Simulation summary

crystal  system  theory  Si-O distance at the transition state (a bond that the reaction forms) [Å]  H-O distance at the transition state (a bond that the reaction forms, shorter of two) [Å]  H-O distance at the transition state (a bond that the reaction forms, longer of two) [Å]  O-H distance at the transition state (a bond that the reaction breaks, shorter of two) [Å]  O-H distance at the transition state (a bond that the reaction breaks, longer of two) [Å]  Si-O distance at the transition state (a bond that the reaction breaks) [Å]
(101)-oriented alpha-cristobalite SiO$_2$ with a silanol number of 4.9 OH/nm2 (all single silanols)  reaction O-Si(OH)(OEt)2* + H2O → O-Si(OH)2(OEt)* + EtOH (co-reactant's ligand exchange; following O-H* + Si(OEt)4 → O-Si(OEt)3* + EtOH and then O-Si(OEt)3* + H2O → O-Si(OH)(OEt)2* + EtOH; the grafted Si is bonded to one O of the surface), 1.63 nm² supercell  r²SCAN+rVV10  1.78  1.26  1.38  1.08  1.17  1.86